Calculated properties

1. NH₂/H-terminated AlN(101̄0) (one NH₂ on each surface Al, one H on each surface N), band of the wag of NH2 bonded to Al and Hf (mixed with the twist of NH2 bonded to Al and Hf; 2 modes per cell) at the reacting site after the step N-H* + Hf(NEtMe)4 → N-Hf(NEtMe)3* + HNEtMe, 0.9 nm² cell: r2SCAN+rVV10 (remark: noisy force constants; the product may have lower forms) harmonic frequency ω of the band's lowest-frequency mode 847 cm⁻¹, highest harmonic frequency in the band 877 cm⁻¹
2. clean Si0.25Ge0.75(001)-2×1, band of the rock of GeH3 bonded to Si (mixed with the motion of the slab's own bonds; 2 modes per cell) at the reacting site after the step GeH4(g) → GeH3* + H* (at the two atoms of one dimer (bare Si and bare Si)), 2.5 nm² cell: r2SCAN+rVV10 (remark: the product may have lower forms) harmonic frequency ω of the band's lowest-frequency mode 464 cm⁻¹, highest harmonic frequency in the band 479 cm⁻¹
3. (101) surface of α-cristobalite SiO₂ with 4.9 NH₂ groups per nm², band of the antisymmetric C-H stretch of CH3 bonded to C (5 modes per cell) at the reacting site after the step N-H* + Hf(NEtMe)4 → N-Hf(NEtMe)3* + HNEtMe, 1.6 nm² cell: r2SCAN+rVV10 (remark: such values missed their lab check in r2SCAN+rVV10; one of several forms of this termination; the product may have lower forms) harmonic frequency ω of the band's lowest-frequency mode 3078 cm⁻¹, highest harmonic frequency in the band 3103 cm⁻¹, harmonic vibrational wavenumber for light polarised along the surface normal 3092 cm⁻¹, band position (harmonic, electric vector parallel to the surface) 3084 cm⁻¹
4. H-terminated Ge(100)-(2×1) (one H per dimer atom), band of the bend of GeH bonded to three Ge (2 modes per cell) at the reacting site before the step Ge-H* + SiMe3(NMe2) → Ge-NMe2* + SiHMe3, 1.3 nm² cell: r2SCAN+rVV10 harmonic frequency ω of the band's lowest-frequency mode 552 cm⁻¹, highest harmonic frequency in the band 557 cm⁻¹